Calculations on CaMg5Ga2 (space group Immm) with r2SCAN yield a Re(ε) at 633 nm of -12 and an ε2 at 633 nm of 29.
With r²SCAN+U+rVV10, we obtain for ordered TiBr0.5Cl1.5 (space group Pmn2_1, no. 31) a heat of formation of -1.8 eV atom⁻¹.
Calculations on YPd2Ga (space group Pnma, no. 62) with r2SCAN yield an occupation n_4p per Ga atom of 2.3 and a Ga 4p-band center vs. EF (occupied states) of -2.89 eV.
Calculations on Sc6PtSe2 (space group P-62m) with r2SCAN yield a Bader partial charge averaged over Sc sites of 1.19 e, a Bader partial charge averaged over Pt sites of -3.49 e and a Bader partial charge averaged over Se sites of -1.83 e.
Calculations on Ba3Cu3Sc4O12 (space group I4/mcm, no. 140) with r2SCAN yield a spontaneous magnetization of 0.12 T.
Calculations on Cs2NaNbI6 (space group Fm-3m, no. 225) with r²SCAN+rVV10 yield an energy offset ΔE to the next same-spin valence band of 0.02 eV.
Calculations on CsVSbI6 (space group P312) with r²SCAN+U+rVV10 yield an electron effective mass for density of states calculations of 4.0 mₑ, an effective density of states in the conduction band at 300 K of 2e+20 cm^-3, an energy separation to the next conduction band of the same spin of 0.01 eV, an effective mass of holes of 17 mₑ, a hole density-of-states effective mass of 12 mₑ and a hole effective density of states (Nv) at 300 K of 1e+21 cm^-3.
With r2SCAN, we obtain for TiTaCAs (space group P6_3mc, no. 186) an absorption cross section per unit volume of a small sphere in water from 400 to 700 nm of 13 μm²/μm³ and an absorption cross section per unit volume of a small sphere in water from 700 to 1350 nm of 4.9 μm²/μm³.
Calculations on RbNaHgF6 (space group P312, no. 149) with r2SCAN yield a computed minimum direct energy gap of 2.07 eV and a computed fundamental gap including spin–orbit effects of 1.18 eV.
With r2SCAN, we obtain for Mg2RhGe (space group P6_3/mmc, no. 194) an electric field gradient Vzz at Mg of -0.26 ×10²¹ V/m², a Mg-site field-gradient asymmetry parameter of 0.00, a Mg quadrupolar coupling constant CQ (absolute value) of 1.27 MHz, a highest zero-field quadrupole resonance frequency of the Mg nuclei of 0.382 MHz, an electric field gradient Vzz at Rh of -1.47 ×10²¹ V/m² and a Rh-site field-gradient asymmetry parameter of 0.00.
With r2SCAN, we obtain for Cs3Ca2F7 (space group I4/mmm, no. 139) an electron eff. mass (ab plane) of 0.48 mₑ and an effective mass of electrons along the crystallographic c axis of 0.71 mₑ.
Calculations on C7H6Br2N4Zn (space group P2_1/c, no. 14) with r²SCAN+rVV10 yield a formation energy relative to the convex hull of 234 meV atom⁻¹, an E_coh of 4.72 eV atom⁻¹ and a crystal density of 2.44 g/cm3.